First-principles data

Mn5In in Cmmm, #65; DFT (PBEsol); longitudinal acoustic velocity (polycrystalline average): 6.000 km s⁻¹; speed of sound (shear waves, polycrystal): 3.321 km s⁻¹; θD^el: 477.1 K
NaCaTlSn in F-43m; PET-OMat-S (machine-learned potential); longitudinal acoustic velocity (polycrystalline average): 3.000 km s⁻¹; speed of sound (shear waves, polycrystal): 1.741 km s⁻¹; θD^el: 188.2 K